Computed values

AcSr2NaF8 (Pmmm); r2SCAN; distance to the next valence band: 0.23 eV
MgAu2F12 (P-4m2); r2SCAN+rVV10; distance to the next valence band: 0.00 eV
ZrAg2SeS2 (C2/m); r2SCAN; distance to the next valence band: 0.06 eV
Pb3Tl2Br8 (C2/m); r2SCAN+rVV10; distance to the next valence band: 0.33 eV
Zn3P2S8 (P-4n2); r2SCAN; distance to the next valence band: 0.10 eV
C8H9Cl2NO4 (P-1); r2SCAN+rVV10; distance to the next valence band: 0.00 eV
CeLaN2I (P2_1/m); r2SCAN+rVV10; distance to the next valence band: 0.14 eV
InGeSe3 (P-31m); r2SCAN+rVV10; distance to the next valence band: 0.09 eV
Na3Ag2Br5 (I4/mmm); r2SCAN+rVV10; distance to the next valence band: 0.00 eV
YTbTl2S4 (P2/m); r2SCAN+rVV10; distance to the next valence band: 0.80 eV
Rb2SiF6 (P63mc); r2SCAN; distance to the next valence band: 0.00 eV
BiLiCs2Br6 (Fm-3m); r2SCAN+rVV10; distance to the next valence band: 0.16 eV